First-principles data

## orthorhombic Ru2Si3
vdW-DF-cx results
formation energy: -0.64 eV per atom

## orthorhombic GeS
revTPSS results
formation energy: -0.29 eV per atom
experiment: formation enthalpy = -69 kJ/mol (orthorhombic)

## CsScSe2O6 [Pnma, no. 62]
vdW-DF-cx results
formation energy: -1.83 eV per atom

## alpha-Na2B4O7 [P-1]
PET-OMat (a learned potential that was trained on PBE), at its own relaxed structure and not DFT's results
formation energy: -2.37 eV per atom
experiment: formation enthalpy = -3291 kJ/mol (triclinic, 298 K)

## HgCdSBr [Cmmm]
PBEsol results
formation energy: -0.26 eV per atom

## zinc-blende HgSe
AM05 results
formation energy: -0.24 eV per atom
experiment: formation enthalpy = -10.4 kcal/mol (298 K)

## Tl3TaS4 [I-43m]
PBE0 results
formation energy: -0.78 eV per atom

## celestine (SrSO4) [Pnma]
r2SCAN results
formation energy: -2.42 eV per atom
experiment: formation enthalpy = -1453.1 kJ/mol, or -2.5101 eV/atom (298 K)

## hexagonal WC [P-6m2]
vdW-DF2 results
formation energy: 0.01 eV per atom
experiment: formation enthalpy = -9.67 kcal/mol (α, 298.15 K)

## CsNbB2O6 [Pmn21]
revPBE+D3 results
formation energy: -2.41 eV per atom

## beta-MgMoO4 [C2/m]
revTPSS results
formation energy: -2.25 eV per atom
experiment: formation enthalpy = -329.9 kcal/mol (298 K)

## LaOBr [P4/nmm]
SCAN results
formation energy: -3.32 eV per atom

## Mn2ZnO4 [I41/amd, no. 141]
revPBE+D3 results
formation energy: -1.55 eV per atom
experiment: formation enthalpy = -1337 kJ/mol (hetaerolite, 298.15 K)

## CuBaSeF [P4/nmm, no. 129]
r²SCANh results
formation energy: -2.32 eV per atom

## CuHgSe2O6 [P21/c, no. 14]
HSEsol results
formation energy: -0.74 eV per atom

## orthorhombic V2C
rVV10 results
formation energy: -0.41 eV per atom
experiment: V2C (phase not stated): formation enthalpy = -147.5 kJ/mol (298 K)